First-principles data

Formula & Space group & Case & Functional & Remark & Result & expt. \\
\hline
In₇AlBi₈ & F4̄3m & - & r2SCAN+rVV10 & - & formation energy -0.03 eV per atom & - \\
Pt5In2 & Cccm & (010) surface & r2SCAN & - & surface energy 1.40 J/m² & - \\
HfZr$_2$N & C222$_1$ & slab: large & r2SCAN & - & adsorption energy of H by r2SCAN -1.37 eV & - \\
LaAuBi2 & P4/nmm & - & r2SCAN+rVV10 & - & volume 27.6 Å³ per atom & - \\
BiRhTe & P2$_1$3 & (100) facet & r2SCAN & - & ionization energy 4.67 eV & - \\
Ca$_3$Ti$_2$O$_7$ & Cmc2$_1$ & - & PBEsol & - & formation energy -3.21 eV per atom & formation enthalpy -3999.1 kJ/mol (298 K) \\
Ga3BN4 & Cm & - & HSE06 & - & calculated least direct gap 3.67 eV; calculated band gap with spin-orbit coupling 3.67 eV & - \\
AgCoS$_2$ & I$\bar{4}$2d & - & r2SCAN & - & calculated band gap 0.00 eV & - \\
TiGe & Pnma & - & PBEsol & - & shear modulus 80 GPa; Young's modulus 202 GPa & - \\
CaZrPd$_2$ & Fm$\bar{3}$m & - & r2SCAN & - & bulk modulus 105 GPa & - \\
YGeTe$_3$ & P2$_1$/m & (001) facet & r2SCAN+rVV10 & - & surface energy 0.16 J/m² & - \\
As$_2$Te$_2$Se & R$\bar{3}$m & nitrogen in an interstitial position & r2SCAN+rVV10, against HSE06's band edges & relaxed again to a volume 8% larger than its try's & defect's donor level, below the conduction-band bottom 0.79 eV; defect's acceptor level, above the valence-band top 0.03 eV; defect's deepest level, from the nearer band edge 0.03 eV & - \\
Fe$_5$Pt & Cmmm & (201) facet & r2SCAN & - & surface energy 2.49 J/m² & - \\
ZnBeS$_2$ & R3m & - & r2SCAN & - & formation energy -1.05 eV per atom & - \\
Ba$_2$Ir$_3$O$_9$ & I23 & (211) facet & r2SCAN & - & surface energy 1.16 J/m² & - \\
TiMnPt$_2$ & P4/mmm & - & r2SCAN & - & largest atomic moment 4.09 μB; magnetisation 0.12 T; size of the spin polarisation at Fermi level 19 %; lead of parallel spins over the best other order -137 meV per magnetic atom & - \\
SrCoOS & P63mc & - & r2SCAN+rVV10 & - & volume 18.2 Å³ per atom & - \\
HfTi$_3$N$_2$ & Amm2 & (010) facet & the study of adsorption in HSE06+D4 (starting from r2SCAN's structures) & - & adsorption energy of OH by HSE06+D4 -3.02 eV; adsorption energy of Cl by HSE06+D4 -3.53 eV; adsorption energy of Cl less that of OH by HSE06+D4 -0.52 eV & - \\
Zn2AlO2N & Cmc21 & - & r2SCAN & - & density 4.99 g/cm³; energy above competing phases 11 meV/atom; cohesive energy 4.51 eV/atom & - \\
Pd4Au3Ga & I4/mmm & (116) surface & r2SCAN & - & surface energy 1.34 J/m² & - \\
Sc$_3$RhO$_6$ & R$\bar{3}$ & (0001) facet & r2SCAN & - & surface energy 1.57 J/m² & - \\
ScTa$_3$O$_9$ & P2$_1$/m & - & r2SCAN+rVV10 & - & volume 11.6 Å³ per atom & - \\
YNiGa$_3$ & Pnma & - & r2SCAN & - & shear modulus 57 GPa; Young's modulus 145 GPa & - \\
MgHgSi$_2$P$_4$ & I$\bar{4}$ & (110) facet & HSE06, as a correction to r2SCAN+rVV10 & from the mean of two faces 0.4 eV apart & ionisation energy by HSE06 5.90 eV; electron affinity by HSE06 at the most stable face 3.72 eV & - \\
Hf$_2$Ta$_2$Al$_3$ & P6/mmm & (10$\bar{1}$0) facet & the study of adsorption in HSE06+D4 (starting from r2SCAN's structures) & - & adsorption energy of H by HSE06+D4 -1.33 eV & - \\
L13 Pt$_3$Cu & - & nitrogen in an interstitial position & r2SCAN & - & binding energy of one added N atom -2.63 eV; volume that one added N atom takes up 9.4 Å³; change of the cell's net moment with one N atom added 0.00 μB & - \\
Ba$_2$GaSnN & P2$_1$/m & (10$\bar{1}$) facet & r2SCAN & - & surface energy 0.59 J/m² & - \\
langasite-type La$_3$Ga$_5$SnO$_{14}$ & - & copper in an interstitial position & the study of a defect (r2SCAN, against HSE06's band edges) & - & defect's formation energy in mid-gap, under the growth that favours it 1.52 eV; mid-gap cost of interstitial Cu from its element 1.52 eV & - \\
NaCl-type YAs & - & (100) facet & r2SCAN & on (100), next to As and Y & barrier to splitting adsorbed H2 in r2SCAN 1.92 eV; barrier to splitting gaseous H2 in r2SCAN 1.787 eV; transition-state energy for splitting H2 in r2SCAN 1.79 eV & - \\
ZnBeTe$_2$ & P$\bar{4}$m2 & (112) facet & the study of adsorption in HSE06+D4 (starting from r2SCAN+rVV10's structures) & - & adsorption energy of CO by HSE06+D4 -0.88 eV & - \\
Pd$_4$Cu$_3$Si & I4/mmm & (114) facet & PET-MAD, on structures that it relaxed and DFT didn't & on (114), C next to Pd, H to Cu and Pd & energy of CH4's fragments side by side by a learned potential, which relaxed the structures 0.38 eV & - \\
UTc$_2$Ni & P4/mmm & - & r2SCAN & - & elongation of the equilibrium shape 1; flatness of the equilibrium shape 1.04; share of the equilibrium shape on its main form of face 32 %; mean surface energy of the equilibrium shape 2.247 J/m²; formation energy of a 5 nm particle 0.091 eV per atom; sphericity of the equilibrium shape 0.97 & - \\